Computed values

UCo2Ge2 (space group Cmmm) was studied in hybrid DFT (HSE06), where its density of states within about 0.4 eV of the Fermi energy equals 0.380 states/eV per atom, its degree of spin polarisation around E_F equals -14.89 % and its maximum spin magnetic moment on a single atom equals 2.310 Bohr magnetons.
Within vdW-DF-cx, a neutral H interstitial in La6IrP2Se3 (space group P-1) (36-atom cell) is found to have a density of states within about 0.4 eV of the Fermi energy of 0.496 states/eV per atom.
Sc2VRh5B2 (space group P4/mbm) was studied in DFT (r2SCAN), where its density of states within about 0.4 eV of the Fermi energy equals 0.391 states/eV per atom, its degree of spin polarisation around E_F equals 38.92 % and its maximum spin magnetic moment on a single atom equals 1.330 Bohr magnetons.
Within DFT (r2SCAN), Bi substituting for Cu in L11 PtCu (space group R-3m) (1 in 16) is found to have a density of states within about 0.4 eV of the Fermi energy of 0.469 states/eV per atom.
Within DFT (r2SCAN), FeCo2Ga (space group Fm-3m) is found to have a density of states within about 0.4 eV of the Fermi energy of 0.463 states/eV per atom, a degree of spin polarisation around E_F of -19.68 % and a maximum spin magnetic moment on a single atom of 2.960 Bohr magnetons.
Within DFT (r2SCAN), a neutral N interstitial in Y3GeC (space group Cmcm) (30-atom cell) is found to have a density of states within about 0.4 eV of the Fermi energy of 0.528 states/eV per atom.
Within DFT (PBEsol), V substituting for Fe in cubic BaFeO3 (space group Pm-3m) (1 in 7) is found to have a density of states within about 0.4 eV of the Fermi energy of 0.234 states/eV per atom, a degree of spin polarisation around E_F of -33.01 %, a total spin moment m_s of the cell of 21.23 Bohr magnetons and a maximum spin magnetic moment on a single atom of 2.784 Bohr magnetons.
A neutral C interstitial in Ta2Nb3C2N3 (space group P3m1) (40-atom cell) was studied in DFT (PBEsol), where its density of states within about 0.4 eV of the Fermi energy equals 0.295 states/eV per atom.
MgAg8Sn2 (space group C2/m) was studied in DFT (PBEsol), where its density of states within about 0.4 eV of the Fermi energy equals 0.271 states/eV per atom, its Voigt–Reuss–Hill shear modulus equals 22.57 GPa, its Young's modulus (Voigt–Reuss–Hill average) equals 62.75 GPa, its Poisson's ratio (Voigt–Reuss–Hill average) equals 0.390, its isotropic aggregate V_P equals 3.643 km/s and its aggregate shear-wave velocity V_S equals 1.547 km/s.
Sr2Au3Ag (space group Fmmm) was studied in DFT (r2SCAN), where its density of states within about 0.4 eV of the Fermi energy equals 0.340 states/eV per atom.
Within hybrid DFT (HSE06), cadmium substituting for manganese in TiMoMn4 (space group F-43m) (1 in 16) is found to have a density of states within about 0.4 eV of the Fermi energy of 0.812 states/eV per atom.
Within DFT-LDA, Sc6IrRh3Cu2 (space group Cm) is found to have a density of states within about 0.4 eV of the Fermi energy of 0.596 states/eV per atom.
Bismuth substituting for tin in Sc4RuRh2Sn (space group R-3m) (1 in 4) was studied in r2SCAN+SOC, where its density of states within about 0.4 eV of the Fermi energy equals 0.460 states/eV per atom.
Within hybrid DFT (HSE06), Ir2Ga9 (space group Pc) is found to have a density of states within about 0.4 eV of the Fermi energy of 0.173 states/eV per atom.
Aluminum substituting for gallium (site 3 of 3) in Sr2Ga3 (space group C2/c) (1 in 18) was studied in DFT (r2SCAN), where its density of states within about 0.4 eV of the Fermi energy equals 0.537 states/eV per atom.
Within DFT (r2SCAN), a neutral zinc antisite on the hafnium site (next to 3 Hf, 1 Sc and 12 Zn) in ScHf3Zn8 (space group P3m1) (36-atom cell) is found to have a density of states within about 0.4 eV of the Fermi energy of 0.715 states/eV per atom.
Cu substituting for Si in LaPd2Al4Si (space group P4/nmm) (1 in 4) was studied in hybrid DFT (HSE06), where its density of states within about 0.4 eV of the Fermi energy equals 0.329 states/eV per atom.
A neutral phosphorus vacancy in CaFeIrP2 (space group I-4m2) (25-atom cell) was studied in HISS, where its density of states within about 0.4 eV of the Fermi energy equals 0.247 states/eV per atom.
A neutral Ta vacancy (site 1 of 3) in Ta3NbC (space group P-1) (30-atom cell) was studied in r2SCAN+SOC, where its density of states within about 0.4 eV of the Fermi energy equals 0.640 states/eV per atom.
Within DFT (PBEsol), Cd substituting for Rh (site 1 of 2) in NbRh (space group Pmma) (1 in 12) is found to have a density of states within about 0.4 eV of the Fermi energy of 0.852 states/eV per atom.
Within DFT (r2SCAN), neutral hydrogen at an interstitial site in Zr2PdZn2 (space group P4/mbm) (30-atom cell) is found to have a density of states within about 0.4 eV of the Fermi energy of 0.671 states/eV per atom.
Within DFT (r2SCAN), iron substituting for cobalt (site 1 of 2) in MoCo3 (space group I4/mmm) (6.67% Fe) is found to have a density of states within about 0.4 eV of the Fermi energy of 0.826 states/eV per atom, a degree of spin polarisation around E_F of -27.67 %, a total spin moment m_s of the cell of 12.45 Bohr magnetons and a maximum spin magnetic moment on a single atom of 2.664 Bohr magnetons.
Within BEEF-vdW, PuPt5 (space group F-43m) (remark: not the ground state) is found to have a density of states within about 0.4 eV of the Fermi energy of 1.594 states/eV per atom, a degree of spin polarisation around E_F of 56.64 % and a maximum spin magnetic moment on a single atom of 4.708 Bohr magnetons.
A neutral vanadium vacancy (site 1 of 3) in V10Si6C (space group P-31m) (34-atom cell) was studied in DFT-LDA, where its density of states within about 0.4 eV of the Fermi energy equals 0.692 states/eV per atom.